First-principles data

LaAgGa2Al intermetallic (Imm2)
functional: SevenNet-l3i5 (machine-learned potential)
lowest optical phonon at the zone centre (negative if imaginary): 42.77 cm⁻¹

Sr2Mg2SiGe (P4mm)
functional: MACE-MPA-0 (machine-learned potential)
volume: 26.1 Å³/atom